alpha-quartz SiO2 in P3221, Sn on Si's site next to a vacancy of O, charge +2 | r²SCAN (remark: such values missed their lab check; an unsure alignment) | initial-state chemical shift of the oxygen 1s binding energy for one atom 2.4 Å from the centre of the defect, referenced to the perfect lattice: 1.74 eV | initial-state chemical shift of the oxygen 1s binding energy for one atom 2.7 Å from the centre of the defect, referenced to the perfect lattice: 1.70 eV | initial-state ΔE_B(O 1s), defective minus perfect crystal, for a single atom 2.9 Å from the defect centre (lower signed value of 2 site types there): 1.54 eV | O 1s BE shift vs. defect-free bulk in the initial-state approximation (single atom 2.9 Å from the defect centre, higher-valued of 2 environments at this distance): 1.79 eV | initial-state chemical shift of the silicon 2p binding energy for one atom 2.9 Å from the centre of the defect, referenced to the perfect lattice: 2.26 eV | initial-state chemical shift of the oxygen 1s binding energy for one atom 3.0 Å from the centre of the defect, referenced to the perfect lattice: 1.78 eV
NiSi in Pnma, free-standing 0.77 nm thick (100) film, 12 atomic layers, both faces Si-terminated and cut 0.87 Å above the next Ni layer, with 5.4 N atoms/nm² adsorbed in an ordered layer on the top face, 300 K, current along [010], by projection on atomic spheres | r²SCAN (remark: partly reconstructed from the ideal cut) | layer-resolved ballistic conductance fraction (layer 12 from the top, Si plane): 4.6 %
R3m InGaZnO4 with 11.1% of the In atoms replaced by Lu (1.4×10²¹ cm⁻³), ordered uncharged dopants in a crystal with separate gallium and zinc layers, r2SCAN-optimized lattice of the undoped material, spin-orbit effects ignored | LAK on r2SCAN geometries (remark: not checked against measurements) | theoretical undoped band-gap energy E_g0: 1.981 eV | theoretical gap between occupied and unoccupied bands of the doped supercell at the sampled k-points: 2.106 eV
amorphous In-Zn-O with In:Zn = 1:2, In atom (neighbours O at 2.10, 2.11, 2.17, 2.19 and 2.20 Å; nearest metal Zn at 2.90 Å; 5.07 Å from the defect) at an O vacancy (charge +1; the missing O was bonded to 1 In and 3 Zn; nearest metals Zn at 1.9 Å, Zn at 2.5 Å, In at 2.5 Å, Zn at 2.7 Å and Zn at 3.0 Å) | LAK on r2SCAN geometries (remark: not checked against measurements; a learned potential made the glass; the isotropic part lacks core polarization; this form is never the stable one in HSE06) | ¹¹⁵In isotropic hyperfine coupling constant: 31.8 MHz | principal value of A(¹¹⁵In) with the smallest magnitude: 29.9 MHz | ¹¹⁵In hyperfine coupling tensor principal component (intermediate in magnitude): 30.1 MHz | ¹¹⁵In HFCC (largest-magnitude principal component): 35.3 MHz
H-covered GaN(0001), with one Si atom in the nearest like top site that isn't bonded to the site, reaction H* + H* → H2(g) (recombinative desorption) at two neighbouring top atoms (Ga-H and Ga-H), H on 3 of every 4 surface atoms, 1.05 nm² slab cell | r2SCAN+rVV10 (remark: not checked against measurements) | ΔE(ads. products), pre-desorption reaction energy: 2.07 eV
first transition state in the aqueous cleavage of the Ge-H bond of GeH(SiH3)F-H (a cluster model of SiGe) by HF, 3 further explicit waters, etchant at 1 mol/L, associative path; at this point: Ge-F forms and 2 H transfers | B3LYP-D4/C-PCM | d(Ge–H) for the bond to the leaving group: 1.535 Å | magnitude of the imaginary vibrational frequency: 476 1/cm | Ge-F distance (forming bond): 2.240 Å | attack angle relative to the bond to the leaving group: 84 deg
gas-phase EI fragmentation pathway RhCl(CO) + e⁻ → [RhCl]⁺ + CO + 2e⁻ | PBE0-D3(BJ)//ωB97X-D3(BJ) (remark: not checked against measurements; a ground state's spin is unsure) | thermodynamic threshold (T = 0 K): 10.99 eV
amorphous In-Ga-O with In:Ga = 1:1, In atom (neighbours O at 2.11, 2.12, 2.24, 2.25, 2.25, 2.41 and 2.52 Å; nearest metal Ga at 3.01 Å; 4.79 Å from the defect) at an O vacancy (charge +1; the missing O was bonded to 3 In and 1 Ga; nearest metals In at 2.1 Å, In at 2.2 Å, In at 2.5 Å, Ga at 3.2 Å and Ga at 3.2 Å) | LAK on r2SCAN geometries (remark: not checked against measurements; a learned potential made the glass; the isotropic part lacks core polarization; this form is never the stable one in HSE06) | ¹¹⁵In isotropic hyperfine coupling constant: 124 MHz | principal value of A(¹¹⁵In) with the smallest magnitude: 121 MHz | ¹¹⁵In hyperfine coupling tensor principal component (intermediate in magnitude): 121 MHz | ¹¹⁵In HFCC (largest-magnitude principal component): 129 MHz
reaction Ru(EtCp)(dmpd)* → Ru(EtCp)* + dmpd* on Ru(0001) precovered with 10.1 H per nm², 1.59 nm² cell, dmpd: 2,4-dimethylpentadienyl | RPBE//rev-vdW-DF2 (remark: the search may have missed a lower arrangement of the layer; any barrier to entering the layer is left out; only an estimate, as no saddle converged; further bonds break past the saddle) | transition-state energy relative to the gas-phase reactant: 1.78 eV
SiH2 adsorbate on dimerized Si0.5Ge0.5(100), 2×1 reconstruction, every dimer atom carrying exactly one H, coverage 0.82 per nm², reacted: its Si on 1 Ge and 1 Si, inserted into a surface bond, and in the surface 1 Ge-Si bond opened | r2SCAN+rVV10 (remark: one random arrangement of the alloy) | shortest Si-Ge bond length between adsorbate and surface: 2.38 Å | shortest adsorbate Si–surface Si bond length: 2.34 Å
a-Ga2O3, Ga atom (bonded to 5 O; 3.66 Å from the defect) at interstitial H (charge -1; as H on metal; nearest metals Ga at 1.6 Å, Ga at 1.9 Å, Ga at 2.8 Å, Ga at 2.9 Å and Ga at 2.9 Å) | r²SCAN (remark: not checked against measurements; a learned potential made the glass; usually not the lowest form at this charge; without the cell's charged background, about 0.2 eV higher per unit of positive charge; with the core hole its sign may differ) | Ga 1s binding energy shift in the initial-state approximation, relative to the Ga mean in the pristine film: -0.25 eV | Ga 1s binding energy shift in the initial-state approximation, relative to the same atom without the defect: -0.18 eV
the gas-phase dissociation RuCpCl⁺ → RuCp + Cl⁺ | ωB97M-V//ωB97X-D3(BJ) (remark: not checked against measurements) | ΔE_diss(0 K): 10.04 eV